{"compound": "an isolated pair of neutral Ne and Sc atoms", "system": "lowest electronic state found, the interaction energy over the bare nuclei's repulsion", "method": "scalar-relativistic r2SCAN", "remark": "not checked against measurements", "screening function Φ(R = 0.9 Å)": 0.0208, "screening function Φ(R = 1 Å)": 0.0157, "screening function Φ(R = 1.1 Å)": 0.0116, "screening function Φ(R = 1.2 Å)": 0.00837, "screening function Φ(R = 1.3 Å)": 0.00586, "screening function Φ(R = 1.4 Å)": 0.00403}
{"compound": "an isolated pair of neutral Al and Kr atoms", "system": "lowest electronic state found, the interaction energy over the bare nuclei's repulsion", "method": "scalar-relativistic r2SCAN", "remark": "not checked against measurements", "screening function Φ(R = 1.8 Å)": 0.00149, "screening function Φ(R = 2 Å)": 0.000845, "screening function Φ(R = 2.2 Å)": 0.000484, "screening function Φ(R = 2.4 Å)": 0.000278, "screening function Φ(R = 2.6 Å)": 0.000156, "screening function Φ(R = 2.8 Å)": 8.35e-05}
{"compound": "H + Al system (two neutral atoms in free space)", "system": "lowest electronic state found, interaction energy divided by the bare nuclear Coulomb repulsion", "method": "scalar-relativistic r2SCAN", "remark": "not checked against measurements", "screening function Φ(R = 0.6 Å)": 0.106, "screening function Φ(R = 0.7 Å)": 0.0781, "screening function Φ(R = 0.8 Å)": 0.0535, "screening function Φ(R = 0.9 Å)": 0.0330, "screening function Φ(R = 1 Å)": 0.0166, "screening function Φ(R = 1.1 Å)": 0.00379}
{"compound": "Be + N system (two neutral atoms in free space)", "system": "lowest electronic state found, interaction energy divided by the bare nuclear Coulomb repulsion", "method": "scalar-relativistic r2SCAN", "remark": "not checked against measurements", "screening function Φ(R = 0.25 Å)": 0.291, "screening function Φ(R = 0.3 Å)": 0.232, "screening function Φ(R = 0.35 Å)": 0.186, "screening function Φ(R = 0.4 Å)": 0.152, "screening function Φ(R = 0.45 Å)": 0.127, "screening function Φ(R = 0.5 Å)": 0.108}
{"compound": "Ca + Sb system (two neutral atoms in free space)", "system": "lowest electronic state found, interaction energy divided by the bare nuclear Coulomb repulsion", "method": "scalar-relativistic r2SCAN", "remark": "not checked against measurements", "screening function Φ(R = 0.6 Å)": 0.0419, "screening function Φ(R = 0.7 Å)": 0.0288, "screening function Φ(R = 0.8 Å)": 0.0206, "screening function Φ(R = 0.9 Å)": 0.0153, "screening function Φ(R = 1 Å)": 0.0116, "screening function Φ(R = 1.1 Å)": 0.00874}
{"compound": "Sc + Tl system (two neutral atoms in free space)", "system": "lowest electronic state found, interaction energy divided by the bare nuclear Coulomb repulsion", "method": "scalar-relativistic r2SCAN", "remark": "not checked against measurements; lacks spin-orbit coupling, which matters here", "screening function Φ(R = 1 Å)": 0.00741, "screening function Φ(R = 1.1 Å)": 0.00541, "screening function Φ(R = 1.2 Å)": 0.00398, "screening function Φ(R = 1.3 Å)": 0.00293, "screening function Φ(R = 1.4 Å)": 0.00215, "screening function Φ(R = 1.5 Å)": 0.00158}
{"compound": "Co + Br system (two neutral atoms in free space)", "system": "lowest electronic state found, interaction energy divided by the bare nuclear Coulomb repulsion", "method": "scalar-relativistic r2SCAN", "remark": "not checked against measurements", "screening function Φ(R = 0.6 Å)": 0.0372, "screening function Φ(R = 0.7 Å)": 0.0253, "screening function Φ(R = 0.8 Å)": 0.0170}
{"compound": "an isolated pair of neutral Rb and Xe atoms", "system": "lowest electronic state found, the interaction energy over the bare nuclei's repulsion", "method": "scalar-relativistic r2SCAN", "remark": "not checked against measurements", "screening function Φ(R = 0.7 Å)": 0.0245, "screening function Φ(R = 0.8 Å)": 0.0171, "screening function Φ(R = 0.9 Å)": 0.0124, "screening function Φ(R = 1 Å)": 0.00930, "screening function Φ(R = 1.1 Å)": 0.00715, "screening function Φ(R = 1.2 Å)": 0.00554}
{"compound": "Si + Co system (two neutral atoms in free space)", "system": "lowest electronic state found, interaction energy divided by the bare nuclear Coulomb repulsion", "method": "scalar-relativistic r2SCAN", "remark": "not checked against measurements; r2SCAN's free Co atom has a configuration that isn't the lowest in CCSD(T)", "screening function Φ(R = 0.8 Å)": 0.0222, "screening function Φ(R = 0.9 Å)": 0.0145, "screening function Φ(R = 1 Å)": 0.00953, "screening function Φ(R = 1.1 Å)": 0.00631, "screening function Φ(R = 1.2 Å)": 0.00412, "screening function Φ(R = 1.3 Å)": 0.00260}
{"compound": "an isolated pair of neutral H and Xe atoms", "system": "lowest electronic state found, the interaction energy over the bare nuclei's repulsion", "method": "scalar-relativistic r2SCAN", "remark": "not checked against measurements", "screening function Φ(R = 2 Å)": 0.00122, "screening function Φ(R = 2.2 Å)": 0.000638, "screening function Φ(R = 2.4 Å)": 0.000306, "screening function Φ(R = 2.6 Å)": 0.000123, "screening function Φ(R = 2.8 Å)": 2.43e-05}
{"compound": "Tc + Au system (two neutral atoms in free space)", "system": "lowest electronic state found, interaction energy divided by the bare nuclear Coulomb repulsion", "method": "scalar-relativistic r2SCAN", "remark": "not checked against measurements", "screening function Φ(R = 0.9 Å)": 0.00782, "screening function Φ(R = 1 Å)": 0.00530}
{"compound": "an isolated pair of neutral Se and Ir atoms", "system": "lowest electronic state found, the interaction energy over the bare nuclei's repulsion", "method": "scalar-relativistic r2SCAN", "remark": "not checked against measurements; lacks spin-orbit coupling, which matters here", "screening function Φ(R = 1.8 Å)": -4.38e-05, "screening function Φ(R = 2 Å)": -0.000199}